First-principles data

## 4H-SiC (space group P63mc), Si on C's site next to Ti on Si's site, 4H polytype, charge -1, spin 1/2, on the quasi-cubic site of C and the quasi-cubic site of Si, about Cs symmetry, nucleus: Si with 3 C at 1.88 to 1.89 Å and 1 Si at 2.17 Å, 3.82 Å from the atom with the most spin, mean of 2 alike
DD-PBE0 on HSE06 geometries results
remark: the isotropic part lacks core polarization
isotropic part of the ²⁹Si hyperfine tensor: -20.6 MHz
anisotropic part b of the silicon-29 hyperfine interaction (where A∥ = a + 2b): -0.98 MHz

## α-quartz SiO2 (space group P3221), Ga on Si's site next to interstitial K, charge +1, spin 1/2, about C1 symmetry, nucleus: Si with 4 O at 1.60 to 1.62 Å, 3.53 Å from the atom with the most spin
DD-PBE0 on HSE06 geometries results
remark: HSE06, which gave the structure, may spread the hole too far; the isotropic part lacks core polarization
isotropic part of the ²⁹Si hyperfine tensor: 5.78 MHz
anisotropic part b of the silicon-29 hyperfine interaction (where A∥ = a + 2b): -0.32 MHz

## β-Si₃N₄, cadmium-on-silicon substitution, charge -1, spin 1/2, about Cs symmetry, nucleus: Si with 4 N at 1.72 to 1.73 Å, 1.73 Å from the atom with the most spin, the higher in isotropic coupling's size of 2 such
r2SCAN on HSE06 geometries results
remark: the isotropic part lacks core polarization
isotropic part of the ²⁹Si hyperfine tensor: 28.9 MHz
anisotropic part b of the silicon-29 hyperfine interaction (where A∥ = a + 2b): 0.11 MHz

## Si, gold substitutional adjacent to a selenium substitutional, charge +2, spin 1/2, about Cs symmetry, nucleus: Si with 3 Si at 2.32 to 2.38 Å and 1 Au at 2.43 Å, 4.04 Å from the atom with the most spin, mean of 2 alike
DD-PBE0 on HSE06 geometries results
remark: the isotropic part lacks core polarization
isotropic part of the ²⁹Si hyperfine tensor: -15.4 MHz
anisotropic part b of the silicon-29 hyperfine interaction (where A∥ = a + 2b): -8.38 MHz

## alpha-Al₂O₃ (space group R-3c), silicon-on-aluminum substitution adjacent to an yttrium-on-aluminum substitution, charge 0, spin 1/2, about C3 symmetry, nucleus: Si with 3 O at 1.71 Å, part of the defect and with the most spin
r2SCAN on HSE06 geometries results
remark: this charge is never the stable one; the isotropic part lacks core polarization
isotropic part of the ²⁹Si hyperfine tensor: -1851 MHz
anisotropic part b of the silicon-29 hyperfine interaction (where A∥ = a + 2b): -50.2 MHz

## zircon-type ZrSiO₄, aluminum-on-silicon substitution adjacent to an yttrium-on-zirconium substitution, charge -1, spin 1/2, about Cs symmetry, nucleus: Si with 4 O at 1.61 to 1.63 Å, 4.02 Å from the atom with the most spin
PBEsol on HSE06 geometries results
remark: the isotropic part lacks core polarization
isotropic part of the ²⁹Si hyperfine tensor: 0.42 MHz
anisotropic part b of the silicon-29 hyperfine interaction (where A∥ = a + 2b): -0.15 MHz

## monoclinic HfO₂, silicon-on-hafnium substitution adjacent to a zirconium-on-hafnium substitution, charge +1, spin 1/2, about C1 symmetry, nucleus: Si with 5 O at 1.70 to 1.89 Å, part of the defect, 2.76 Å from the atom with the most spin
DD-PBE0 on HSE06 geometries results
remark: the isotropic part lacks core polarization
isotropic part of the ²⁹Si hyperfine tensor: 15.7 MHz
anisotropic part b of the silicon-29 hyperfine interaction (where A∥ = a + 2b): -0.51 MHz

## zircon-type HfSiO₄, phosphorus-on-silicon substitution adjacent to a vacancy on the silicon sublattice, charge 0, spin 1/2, about C1 symmetry, nucleus: Si with 4 O at 1.62 to 1.63 Å, 2.9 Å from the atom with the most spin
DD-PBE0 on HSE06 geometries results
remark: the isotropic part lacks core polarization
isotropic part of the ²⁹Si hyperfine tensor: -0.18 MHz
anisotropic part b of the silicon-29 hyperfine interaction (where A∥ = a + 2b): -0.51 MHz

## HfZrO₄ (space group Pc), lanthanum-on-zirconium substitution adjacent to a silicon-on-hafnium substitution, polar orthorhombic phase, Hf and Zr in alternate (001) planes, charge 0, spin 1/2, about C1 symmetry, nucleus: Si with 4 O at 1.66 to 1.70 Å, part of the defect, 2.81 Å from the atom with the most spin
PBEsol on HSE06 geometries results
remark: a lower, rearranged state exists; the isotropic part lacks core polarization
isotropic part of the ²⁹Si hyperfine tensor: 2.54 MHz
anisotropic part b of the silicon-29 hyperfine interaction (where A∥ = a + 2b): -0.41 MHz

## zinc-blende SiGe, rhenium-on-silicon substitution, an ordered alloy, charge +1, spin 1, about Td symmetry, nucleus: Si with 4 Ge at 2.40 Å, 7.85 Å from the atom with the most spin, mean of 12 alike
DD-PBE0 on HSE06 geometries results
remark: the isotropic part lacks core polarization
isotropic part of the ²⁹Si hyperfine tensor: -0.67 MHz
anisotropic part b of the silicon-29 hyperfine interaction (where A∥ = a + 2b): 0.10 MHz

## sinoite (Si₂N₂O), fluorine-on-oxygen substitution adjacent to antisite nitrogen on the oxygen sublattice, charge +1, spin 1/2, about Cs symmetry, nucleus: Si with 3 N at 1.68 Å and 1 F at 1.78 Å, 3.17 Å from the atom with the most spin, mean of 2 alike
PBEsol on HSE06 geometries results
remark: the isotropic part lacks core polarization
isotropic part of the ²⁹Si hyperfine tensor: 2.02 MHz
anisotropic part b of the silicon-29 hyperfine interaction (where A∥ = a + 2b): -0.34 MHz